DFT results

interstitial H in amorphous In-Ga-Mg oxide (In:Ga:Mg = 1:1:1), 154-atom sample no. 5 by DD-PBE0 + transition-state theory with r²SCAN prefactors (remark: a learned potential made the glass; the activation energy is too high, to judge by measurements on In-Ga-Zn oxides) -> lg(D / cm² s⁻¹) at 100 °C for q = +1 -26.5, lg(D / cm² s⁻¹) at 200 °C for q = +1 -20.9, lg(D / cm² s⁻¹) at 300 °C for q = +1 -17.2, lg(D / cm² s⁻¹) at 400 °C for q = +1 -14.6
interstitial H in amorphous In-W-Zn oxide (In:W:Zn = 3:1:2), mean over samples by HISS + transition-state theory with r²SCAN prefactors (remark: a learned potential made the glass; the activation energy is too high, to judge by measurements on In-Ga-Zn oxides) -> base-10 logarithm of the defect diffusivity in cm²/s at 100 °C, Fermi energy at the conduction band edge, with trapping at charge -1 -29.0, base-10 logarithm of the defect diffusivity in cm²/s at 200 °C, Fermi energy at the conduction band edge, with trapping at charge -1 -23.1, base-10 logarithm of the defect diffusivity in cm²/s at 300 °C, Fermi energy at the conduction band edge, with trapping at charge -1 -19.2, base-10 logarithm of the defect diffusivity in cm²/s at 400 °C, Fermi energy at the conduction band edge, with trapping at charge -1 -16.5